Simulation summary

r2SCAN+rVV10//rev-vdW-DF2 gives RuO(OH)* on Al/Ru-terminated RuAl(110) (remark: the same calculation in rev-vdW-DF2 missed its lab check; the slab's lower magnetic state isn't used) a formation energy (against Ru(s), H2O(g) and H2(g)) of 0.24 eV. r2SCAN with HSE06 band edges gives an Y-on-Al substitution in luzonite-type Ga3AlAs4 (alloy with ordered site occupancies) an only stable charge of 0.00 e. PBEsol on r2SCAN geometries predicts that Zn in an interstitial position in Ta2AlC (P63/mmc) (remark: not checked against measurements) has a solution energy (against bulk Zn) of 1.38 eV. r2SCAN+rVV10 predicts that the reaction (O)2SiH(NMe2)* + H2O → (O)2SiH(OH)* + HNMe2 (co-reactant's ligand exchange; following O-H* + SiH(NMe2)3 → O-SiH(NMe2)2* + HNMe2 and then O-H* + O-SiH(NMe2)2* → (O)2SiH(NMe2)* + HNMe2; the grafted Si is bonded to two O of the surface) on OH-covered a-SiO2 with 4.1 OH sites per nm² (slab area 1.45 nm² per cell) (remark: one patch of a glass that a learned potential made) has a highest occupied level of the slab (before the step, relative to vacuum) of -5.88 eV, a lowest unoccupied level of the slab (before the step, relative to vacuum) of -1.58 eV and a change in the cell's outward dipole (at the transition state, from the surface before the step) of 0.31 e Å. r2SCAN+rVV10 predicts that the band of the twist of CH2 bonded to C and Si (mixed with the rock of CH3 bonded to C; the higher in wavenumber of 2 such; one mode per cell) at the reacting site after the step O-H* + Si(nPr)Cl3 → O-Si(nPr)Cl2* + HCl on hydroxylated m-HfO2(-111) with 2.3 terminal and 2.3 bridging OH groups per nm² (supercell cross-section 1.3 nm²) (remark: such values missed their lab check in r2SCAN+rVV10; the product may have lower forms) has a harmonic wavenumber of 1241 cm-1 and a harmonic wavenumber with D in place of H of 1007 cm-1. PBEsol gives gallium antimonide (F-43m) (under (111)[-1-12] shear, all other stress components relaxed) (remark: not checked against measurements) an engineering shear strain at the peak stress of 24.5 %. PBEsol predicts that Pt_2/β-Si3N4(10-10) with surface NH2 and NH densities of 4.5 and 4.5 nm⁻², respectively (adsorbed without reacting with the surface) (remark: the same calculation in r2SCAN+rVV10 missed its lab check; may include a change of the surface itself; an atom lies within the surface; a lower flat form between the capping groups may have been missed) has an energy of the heaped or upright form less the flat-lying form of 0.03 eV. PBE0-D3(BJ)//ωB97X-D3(BJ) gives the protonolysis reaction Mo(NH2)Cl3(g) + NH3(g) → Mo(NH2)2Cl2(g) + HCl(g) (remark: the same calculation in ωB97M-V missed its lab check on transition metals' reaction enthalpies) a reaction enthalpy at 298 K of 57.2 kJ/mol. r2SCAN gives a Na-on-Ca substitution neighboring an Y-on-Ca substitution in fluorite calcium fluoride (charge 0, atom: Na with 8 F at 2.37 to 2.52 Å, part of the defect) a Bader charge of Na (ground state) of 0.91 e. rev-vdW-DF2 gives H substituting for one Si atom at a depth of 2.5 Å in Si-terminated tetragonal MoSi2(112) (H off-centre in the vacancy, vacancy formation energy included) (remark: this method missed its lab check on pure metals; metastable, as a structure with a displaced host atom lies lower) a substitution energy (H taken from gaseous ½ H2, Si returned to solid Si) of 1.69 eV and a segregation energy (from the like site 4.4 Å deep, negative if this site is favored) of -0.68 eV. r2SCAN+rVV10 predicts that the reaction O(surface) + Cl2(g) → 2 Cl(surface) + 1/2 O2(g) on initially bare tetragonal SrTiO3(001), SrO-ended, after replacing 5.0 O per nm² by 2 Cl each (1.21 nm² cell) (remark: not checked against measurements; a rebuilt layer, which a real surface needn't reach) has a mean reaction energy (from zero up to this coverage) of -1.96 eV. HSE06-D3(BJ)//r2SCAN+rVV10 gives the etch step *TiCl2 + *O + HF(g) + HF(g) → *TiCl2-F + *O-H + HF(g), where F is shared with Ti (HF splitting its H-F bond over TiCl2 and O, with a second HF as the proton's relay) on chlorinated rutile TiO2(110) surface with 2.6 terminal and 2.6 bridging Cl atoms per nm² (site with one Ti having initial d(Ti–O) = 1.83, 1.84, 1.96, 2.01 Å and d(Ti–Cl) = 2.47, 2.50 Å, cell area 1.15 nm²) (remark: not checked against measurements; a barrierless path may exist; a higher saddle may lie on the way; includes the strain of a crowded layer; other bonds change too; sensitive to the slab's thickness; the barrier may be largely the molecule's release from another site; the product isn't quite the equation's; the saddle covers only a later part of the step; the saddle covers only part of the step) a reverse barrier (from the adsorbed products) of 1.44 eV. LAK on r2SCAN geometries predicts that a Zn atom (bonded to 4 O; 3.68 Å from the defect) at an O vacancy (charge +2; the missing O was bonded to 1 Ga and 3 Zn; nearest metals Ga at 2.1 Å, Zn at 2.3 Å, Zn at 2.4 Å, Zn at 2.5 Å and Zn at 3.2 Å) in gallium zinc oxide (amorphous, 1 Ga per 2 Zn) (remark: such values missed their lab check; a learned potential made the glass) has a quadrupole coupling C_Q of ⁶⁷Zn of 20.5 MHz. PBEsol on rescaled r2SCAN geometries predicts that a free-standing 1.13 nm thick (11-20) film of MoP (P-6m2) (7 atomic layers, with 5.6 F atoms/nm² adsorbed in an ordered layer on the top face) (remark: functionals differ widely on its moments) has a density of states at the Fermi level (per atom of the conductor) of 0.680 states/(eV atom). HSE06 gives Sn on In's site next to a vacancy of In in bixbyite In2O3 (Ia-3) (on the In site with 6 O neighbours at a mean 2.18 Å and the In site with 6 O neighbours at a mean 2.19 Å, net spin 1 μB at charge +1 and 0 μB at charge 0) (remark: one charge is never the lowest (negative U); a lower electronic state was found; the host also self-traps holes; such barriers missed their lab check, and real ones can be far lower) a Marcus capture barrier (hole capture at charge 0) of 0.04 eV. r2SCAN+rVV10 predicts that the reaction Ta(NtBu)(NEt2)3 → Ta(NtBu)(NEt2)2* + NEt2* (dissociative adsorption) on bare α-Al2O3(0001) (slab area 1.37 nm² per cell) has a length of the new Ta-O bond in the product of 2.08 Å and a length of the new N-Al bond in the product of 1.83 Å. binary-encounter-Bethe (BEB) theory on G0W0 levels//ωB97X-D3(BJ) predicts that gaseous CdMe (name: methylcadmium) (remark: not checked against measurements) has a total electron-impact ionization cross section at 8 eV of 0.196 Å², a total electron-impact ionization cross section at 10 eV of 0.639 Å², a total electron-impact ionization cross section at 12 eV of 1.25 Å², a total electron-impact ionization cross section at 15 eV of 2.22 Å², a total electron-impact ionization cross section at 20 eV of 3.94 Å² and a total electron-impact ionization cross section at 30 eV of 6.44 Å². ωB97M-V/SMD//B3LYP-D4 gives aqueous HF + H3O⁺ + AlF2(H2O)-OAl(OH)2(H2O) (Al2O3 cluster model), intermediate of Al-O bond cleavage (3 further explicit waters, etchant at 1 mol/L, its parts already together, a path on which the metal first binds the new group; at this point: with the bond whole and a new group other than water on the metal) a Al-O Wiberg bond order (bond to the leaving group) of 0.39 and an intrinsic atomic orbital charge on the central Al of 1.52 e. RPBE//rev-vdW-DF2 predicts that MeCp-precovered Ru(0001) (1.9 ligands/nm²) with adsorbed N2 (cell cross-section 1.59 nm^2) (remark: the same calculation in rev-vdW-DF2 missed its lab check on clean surfaces; the clean surface's cell may differ in width) has a change in adsorption energy from the clean surface (positive if weaker) of 0.09 eV. PBEsol ΔSCF on r2SCAN geometries predicts that an O atom (bonded to 3 Hf at 1.99 to 2.04 Å; 2.5 Å from the defect's centre; 4.7 Å into the amorphous HfO2 from the electrode's outer plane) at an O vacancy (3.8 Å into the amorphous HfO2 from the electrode's outer plane) in a stack of amorphous HfO2 between Ti3AlC(001) electrodes (remark: atoms' shifts narrowly missed their lab check; one small model of the interface; the stack's own moments are left out; the shift's zero is unsure by a few tenths of an eV) has a core-level O 1s binding-energy shift (relative to the mean line 3 to 5.5 Å from the metal in the amorphous HfO2 without the defect) of -0.20 eV, an initial-state part of the O 1s shift (relative to the mean line 3 to 5.5 Å from the metal in the amorphous HfO2 without the defect) of -0.23 eV and a final-state (screening) part of the O 1s shift (relative to the mean line 3 to 5.5 Å from the metal in the amorphous HfO2 without the defect) of 0.03 eV. PBEsol ΔSCF on r2SCAN+rVV10 geometries gives an O atom (bonded to C and Si, and to Cu of the surface; one of 2 alike) of intact adsorbed SiMe(OMe)3 on bare Cu(111) surface (adsorbed at an areal density of 1.14/nm²) (remark: not checked against measurements; the hole is probably overscreened in this small cell) a core-level O 1s binding-energy shift (relative to O bonded to C and Si in gaseous SiMe(OMe)3, after adding the adsorbate-free surface's work function) of -0.15 eV. r2SCAN+rVV10 gives the ligand transfer F* + Si(CH3)4 → CH3* + SiF(CH3)3, which hands CH3 to a top Ga atom (originally bonded to 3 N and 3 F) on 3/4-ML F-covered GaN(0001) (ML = one F per top Ga) (1.40 nm^2 surface supercell) (remark: not checked against measurements; the polar slab has an unscreened field) an energy of the most strongly bound state found (relative to the separated reactants) of -2.15 eV. optB88-vdW//rev-vdW-DF2 gives the reaction (CH3)2NNH2* → CH3N(CH2)NH2* + H* on Mo(110) precovered with 2.3 acac per nm² (1.75 nm² cell, acac: acetylacetonate) (remark: the same calculation in rev-vdW-DF2 missed its lab check on clean surfaces' barriers; the layer has a lower arrangement that the search missed; any barrier to entering the layer is left out) an energy of the transition state relative to the gas-phase reactant of -0.62 eV. RPBE on r2SCAN geometries predicts that Ni in an interstitial position in niobium diboride (P6/mmm) (remark: not checked against measurements; it pushes an atom of B off its site) has a solution energy (against bulk Ni) of 4.53 eV.